crystal & symmetry & case & functional & remark & result \\
\hline
2H-aluminum nitride & - & point defect Se$_{N}$, charge 0, spin 1/2, about Cs symmetry, nucleus: Al with 4 N at 1.88 to 1.92 Å, 3.27 Å from the atom with the most spin & DD-PBE0 on HSE06 geometries & - & ²⁷Al C$_Q$ -2.72 MHz; spin density integrated over the atom's Voronoi cell 0.011 electrons \\
ordered Hf$_{0.5}$Zr$_{0.5}$O$_2$ & P2$_1$ & point defect Pd$_{Hf}$, chemically ordered alloy & DD-RSH-CAM & - & distance between Pd and its nearest neighbor O in the -4 charge state 2.05 Å; off-center distance of the Pd dopant, charge state -4 1.17 Å \\
the reaction SiI3CH3* → CH3* + SiI3* on Si-terminated hexagonal MoSi2(10-11) & - & - & r2SCAN+rVV10//rev-vdW-DF2 & not checked against measurements; the surface itself rearranges; an adsorbate has partly split & energy change of the surface reaction, each species adsorbed on its own -1.06 eV \\
amorphous In-Ga-Zn oxide (In:Ga:Zn = 4:2:3) & - & O atom (bonded to 2 In, 1 Ga and 1 Zn; 3.08 Å from the defect) at an O vacancy (charge 0; the missing O was bonded to 1 In, 1 Ga and 2 Zn; nearest metals Ga at 1.5 Å, Zn at 1.7 Å, Zn at 2.1 Å, In at 2.4 Å and Zn at 3.4 Å) & HSE06 on r2SCAN geometries & such values missed their lab check; a learned potential made the glass; the sign means little, as η is near 1 & NQCC C_Q for ¹⁷O 2.36 MHz \\
rutile germanium oxide & - & point defect Ni$_{Ge}$, total spin moment of 0 μB in the 0 charge state and 1 μB in the -1 charge state & DD-r2SCAN & from an extrapolated curve; such barriers missed their lab check, and real ones can be far lower & classical thermal barrier for electron capture from the 1D configuration-coordinate model, starting charge state 0 1.41 eV \\
amorphous oxide with a metal composition of In:Ga:Zn = 1:4:1 & - & O atom (bonded to 1 In and 2 Ga; 3.96 Å from the defect) at interstitial H (charge -1; as a hydroxyl; nearest metals Ga at 2.5 Å, Zn at 2.7 Å, In at 2.7 Å, Ga at 3.0 Å and In at 3.0 Å) & LAK on r2SCAN geometries & such values missed their lab check; a learned potential made the glass; it may ionize in a larger cell; metals trap two of the electrons, and in HSE06 such forms are almost never as stable as charge +1; includes a lasting rearrangement of the glass & NQCC C_Q for ¹⁷O 2.65 MHz \\
fluorinated α-Al$_2$O$_3$(0001) with 10.2 F/nm² & - & ligand transfer F* + SiHCl(CH3)2 → Cl* + SiHF(CH3)2, which hands Cl to a top Al atom (originally bonded to 2 O and 2 F), in-plane supercell area: 1.37 nm2 & rev-vdW-DF2//r2SCAN+rVV10 & not checked against measurements; the starting site has a lower form & energy of the most stable bound configuration located relative to reactants at infinite separation -1.09 eV; ΔE (most strongly bound state found → separated products) 0.93 eV \\
the reaction Mo(CH2CHCH2)Cp(CO)2* → Mo(CH2CCH2)Cp(CO)2* + H* on Mo(321) precovered with 10.8 H per nm² & - & 1.67 nm² cell & optB88-vdW//rev-vdW-DF2 & the same calculation in rev-vdW-DF2 missed its lab check on clean surfaces' barriers; the barrier may be too low, as DFT didn't follow the whole path; the top lies below the separated reactants or products & apparent activation energy relative to the gas-phase reactant -2.38 eV \\
thermal ALD of TiSi2 on Si-terminated C49-TiSi2(021) (axes a < c < b) from Ti(N(CH3)2)2Cl2, then Si2H6 & - & doses: 10 Pa for 2 s then 100 Pa for 10 s, with 5 s purges & a mean-field microkinetic model on optB88-vdW//rev-vdW-DF2 (worse than guessing on published processes) & this model missed its lab check; growth from the precursor alone may be false; the model has no sink for the precursor's carbon, so any that stays limits growth; some by-products' volatility is assumed; self-limited growth, with solid Si3N4 favoured; the precursor alone deposits more if its residues can form a compound; not yet steady & net Si gain per ALD cycle at a substrate temperature of 400 °C 0.38 atoms/nm²; net Ti gain per ALD cycle at a substrate temperature of 400 °C 0.19 atoms/nm² \\
dissociation of adsorbed CCHCHO into adsorbed CHCHC and O on Pt(111) & - & - & optB88-vdW//rev-vdW-DF2 & the same calculation in rev-vdW-DF2 missed its lab check & transition-state energy relative to the adsorbed reactant 2.06 eV \\
Si(100)-(2×1), with one H on each dimer atom & - & etch step (*Si)2(*SiH)SiH + HCl(g) → (*Si)2SiHCl + *SiH2 (HCl breaking the Si-Si dimer bond; biaxially strained by +2%), 1.23 nm² cell & r2SCAN+rVV10 & not checked against measurements & adsorption energy E$_{ads}$ before reaction (negative = exothermic) -0.20 eV \\
reaction Ru(OH)* + H* → Ru* + H$_2$O* on Al/Ru-terminated RuAl(110) & - & - & harmonic transition-state theory on r2SCAN+rVV10//rev-vdW-DF2 & the same calculation in rev-vdW-DF2 missed its lab check on barriers; the saddle is only one stage's, and another may be higher; DFT didn't follow the whole path; the slab's lower magnetic state isn't used & log10 of the forward rate coefficient in s⁻¹ per surface site at 200 °C, for unit coverages of the reactants -3.8; log10 of the forward rate coefficient in s⁻¹ per surface site at 300 °C, for unit coverages of the reactants -1.0; log10 of the forward rate coefficient in s⁻¹ per surface site at 400 °C, for unit coverages of the reactants 0.9; log10 of the reverse rate constant in s⁻¹ at 300 °C, per site at unit coverages 9.1 \\
wurtzite GaN & P63mc & In on Ga's site next to a vacancy of Ga, charge -2, spin 1/2, about Cs symmetry, nucleus: N with 4 Ga at 1.94 to 1.97 Å, 2.96 Å from the atom with the most spin, mean of 2 alike & PBEsol on HSE06 geometries & - & a$_{iso}$(¹⁴N) 3.60 MHz; axial part b of the ¹⁴N hyperfine interaction (A∥ = a$_{iso}$ + 2b) 2.05 MHz; ¹⁴N nuclear quadrupole coupling constant 0.18 MHz; spin density integrated over the atom's Voronoi cell 0.038 electrons \\
amorphous In-Zn mixed oxide with a molar In-to-Zn ratio of 1:1 & - & Zn atom (bonded to 4 O; 3.27 Å from the defect) at an O vacancy holding one H (charge +1; as H on metal; the missing O was bonded to 3 In; nearest metals In at 1.9 Å, In at 2.3 Å, In at 2.6 Å, Zn at 3.3 Å and Zn at 3.3 Å) & LAK on r2SCAN geometries & such values missed their lab check; a learned potential made the glass; includes a lasting rearrangement of the glass & ⁶⁷Zn quadrupole coupling C_Q (eQV_zz/h) 30.5 MHz \\
copper replacing aluminum at a Σ5 (210)[001] symmetrical tilt boundary in CsCl-structured NiAl & - & 1.36 solute atoms/nm² & r²SCAN & not checked against measurements & energy of segregation from the same kind of site in bulk NiAl to the most stable site (negative if bound) -0.13 eV \\
monoclinic gallia & - & Ca$_{Ga}$–v$_{Ga}$ complex, 4-fold O-coordinated Ga site (mean distance 1.84 Å) and 6-fold O-coordinated Ga site (mean distance 2.00 Å), total magnetic moment 0 μB for q = -2 and 1 μB for q = -3, metastable configuration for q = -2 & DD-r2SCAN & one charge is never the lowest (negative U); may be a broken-symmetry spin state; the pair isn't bound at some charges; an unsure charge correction; the carrier's state changes on the way, so the curve is extrapolated; such barriers missed their lab check, and real ones can be far lower & electron capture barrier from Marcus theory (initial charge state -2) 0.50 eV \\